Computed values

ThC (C2/m) by r²SCAN -> net moment 0.00 μB/atom